{"compound": "ScMgZn10", "space_group": "Pmmm, #47", "method": "r²SCAN", "small-sphere absorption in water over the 400–700 nm range [μm²/μm³]": 9.8, "small-sphere absorption in water over the 700–1350 nm range [μm²/μm³]": 4.4}
{"compound": "Mg2RuSn", "space_group": "P63/mmc, #194", "method": "r²SCAN", "small-sphere absorption in water over the 400–700 nm range [μm²/μm³]": 23, "small-sphere absorption in water over the 700–1350 nm range [μm²/μm³]": 7.7}
{"compound": "YbCo2", "space_group": "Fd-3m", "method": "r²SCAN", "small-sphere absorption in water over the 400–700 nm range [μm²/μm³]": 17, "small-sphere absorption in water over the 700–1350 nm range [μm²/μm³]": 3.6}
{"compound": "Mg2NiGe", "space_group": "P63/mmc, #194", "method": "r²SCAN", "small-sphere absorption in water over the 400–700 nm range [μm²/μm³]": 12, "small-sphere absorption in water over the 700–1350 nm range [μm²/μm³]": 5.4}